DFT results

r²SCAN-D4//ωB97X-D3(BJ) gives the gas-phase dissociative ionization e⁻ + CoCp(CO)(py) → CoCp(py)⁺ + CO + 2 e⁻ (py: pyridine) (remark: not checked against measurements; a ground state's spin is unsure) a thermodynamic energy threshold E<sub>thr</sub> at 0 K of 7.18 eV.
r²SCAN predicts that substitutional chromium on the titanium site in rutile TiO<sub>2</sub> (space group #136) (spin-polarized, total moment 0 μB at charge state +2 and 1 μB at charge state +1) (remark: a lower electronic state was found; depends on the cell's size; the host also self-traps holes; such barriers missed their lab check, and real ones can be far lower) has a classical barrier for hole capture at charge state +1 (configuration-coordinate diagram) of 0.13 eV and a Marcus-theory energy barrier to hole capture, initial charge +1 of 0.11 eV.
r²SCAN gives the 12 O atoms (those within 4 Å of the defect) at an O vacancy (charge +2; the missing O was bonded to 2 In and 2 Zn; nearest metals Zn at 2.3 Å, In at 2.3 Å, In at 2.4 Å, Zn at 2.9 Å and Zn at 3.2 Å) in amorphous In-Ga-Zn oxide (In:Ga:Zn = 1:1:2) (remark: not checked against measurements; a learned potential made the glass; includes a lasting rearrangement of the glass; without the cell's charged background, about 0.2 eV higher per unit of positive charge) a site-averaged initial-state O 1s CLBE shift relative to the same sites without the defect of 0.34 eV.
PBEsol + Kubo-Greenwood predicts that randomly placed interstitial O atoms in CoSi (space group P213) (3.1 per 100 lattice sites, begun with parallel moments, atoms at rest, averaged over directions) (remark: not checked against measurements; unreliable and perhaps mostly an artifact, as the method gives even the perfect crystal a sizable resistivity; the host has few or slow carriers, so it may be off severalfold) has a single-spin-channel residual resistivity ρ<sub>0</sub> (spin parallel to the initial magnetisation) of 1000 micro-ohm cm and a residual resistivity ρ_↓ of the spin channel antiparallel to the initial magnetic moments of 1000 micro-ohm cm.
rev-vdW-DF2 predicts that an ordered monolayer of the aminosilane C12H29NSi (O-H* + R-SiMe2(NMe2) → O-SiMe2R* + HNMe2, R = octyl) on Si(111), with one OH on each top Si atom (2.61 molecules per nm², 1 per cell) (remark: this kind of calculation missed its lab check; such changes were mostly too negative) has a Φ<sub>coated</sub> − Φ<sub>uncoated</sub> (step in E<sub>vac</sub> at zero band bending) of -0.20 eV.
harmonic transition-state theory on optB88-vdW//rev-vdW-DF2 gives the reaction Si3H8* + F* → SiH3SiH2SiH2* + HF* on Si-terminated IrSi(011) (axes b < a < c) precovered with 5.1 F per nm² (1.57 nm² surface supercell) (remark: the same calculation in rev-vdW-DF2 missed its lab check on clean surfaces' barriers; an adsorbed state may be short-lived; it may split as it lands; the surface itself rearranges; the layer rearranges into a higher form than its reference, and a lower one may exist; the barrier may be too high, as the path starts above the reactants' lowest state; only an estimate, as no saddle converged; further bonds break past the saddle) a common logarithm of the rate constant of the forward reaction in s⁻¹ per site, at 200 °C and unit coverages of -4.3, a common logarithm of the rate constant of the forward reaction in s⁻¹ per site, at 300 °C and unit coverages of -1.5 and a common logarithm of the rate constant of the forward reaction in s⁻¹ per site, at 400 °C and unit coverages of 0.4.
rev-vdW-DF2 predicts that RuCp2 adsorbed on Ru(0001) precovered with 10.1 O per nm² (1.59 nm² surface supercell) has a total net Bader charge summed over the adsorbate atoms of 0.35 e.
RPBE//rev-vdW-DF2 gives SiH<sub>2</sub>I<sub>2</sub> adsorbed on the (110) facet of Mo<sub>5</sub>Si<sub>3</sub> with Si as the terminating layer (remark: the same calculation in rev-vdW-DF2 missed its lab check on binding energies; some starts fell apart, so it may be short-lived) a ΔG of adsorption at 200 °C and a pressure of 10 Pa, harmonic adsorbate model of 0.84 eV, a ΔG of adsorption at 300 °C and a pressure of 10 Pa, harmonic adsorbate model of 1.11 eV and a ΔG of adsorption at 400 °C and a pressure of 10 Pa, harmonic adsorbate model of 1.38 eV.